Computed values

Compound; Symmetry; Case; Functional; Theoretical smallest direct gap [eV]
ScAgSe2; P212121; on the lattice of LuAgSe2; HSE06; 1.798